Simulation summary

compound  space group  system  method  remark  result
clean monoclinic HfO2(-111) surface  -  reaction Hf* + SnCl4(g) → [1 Sn in Hf's place]* + HfCl4(g) at a top Hf atom (originally bonded to 6 O), surface area of 1.31 nm² per cell  rev-vdW-DF2//r²SCAN+rVV10  not checked against measurements  reaction energy of the conversion 1.75 eV
H2S on θ = 0.25 ML O (hcp hollows, 2×2) on Ru(0001)  -  intact molecule, surface coverage 0.99 nm^-2  r²SCAN+rVV10  -  shortest bond from adsorbate S to surface Ru 2.39 Å; largest change in S-H bond length on adsorption 0.014 Å
MoSi2  No. 139  randomly placed interstitial O atoms, 12.2 defects per 100 lattice sites  LDA on PBEsol geometries  a cell changed shape, which a film might not allow; not fully relaxed  density of states at the Fermi level 0.17 states/(eV atom)
In segregated at the Σ9 (221)[1-10] symmetric tilt grain boundary in bcc Mo  -  solute coverage of one atom per 0.89 nm²  r²SCAN  only its sign was checked against measurements  Rice-Wang change in the work of separation per solute atom (negative if embrittling) (solute left where the cleavage finds it) -0.96 eV; change in the work of separation per area (solute left where the cleavage finds it) -0.17 J/m²
vanadium on W's site in free-standing monolayer WS2 (2H) under 4% biaxial tension  -  -  HSE06  depends on the cell's size; the carrier is lower when delocalised; such values missed their lab check  transition level above valence band (+1/0) -0.39 eV; transition level below conduction band (+1/0) 1.77 eV; transition level relative to the vacuum level (+1/0) -6.27 eV
diamond-cubic Ge  Fd-3m  Pt on Ge's site, net spin 1 μB at charge +1 and 0 μB at charge 0  r²SCAN  the spin is unsure  mass-weighted displacement ΔQ between the charge states (+1/0) 3.04 amu^½ Å; largest displacement of an atom between the charge states (+1/0) 0.11 Å
low-density amorphous InGaZnO4 (5.24 g/cm³)  -  O atom (bonded to 1 In, 1 Ga and 1 Zn; to 1 In, 1 Ga and 2 Zn without the defect; 2.56 Å from the defect) at an O vacancy holding two H (charge +2; as one H on metal and a hydroxyl; the missing O was bonded to 2 Ga and 2 Zn; nearest metals Ga at 1.8 Å, Ga at 1.9 Å, Zn at 2.6 Å, Zn at 3.4 Å and Zn at 3.6 Å)  r²SCAN  such values missed their lab check; a learned potential made the glass; includes a lasting rearrangement of the glass  quadrupole coupling C_Q of ¹⁷O 3.46 MHz; field-gradient asymmetry η 0.62
calcium–tantalum neutral-atom pair in isolation  -  lowest electronic state identified  scalar-relativistic r²SCAN  -  energy of the next electron configuration found above the lowest (1.1 Å apart) 0.50 eV; energy of the next electron configuration found above the lowest (1.2 Å apart) 0.73 eV; energy of the next electron configuration found above the lowest (1.3 Å apart) 0.20 eV; energy of the next electron configuration found above the lowest (1.4 Å apart) 0.19 eV; energy of the next electron configuration found above the lowest (1.5 Å apart) 0.26 eV; energy of the next electron configuration found above the lowest (1.6 Å apart) 0.06 eV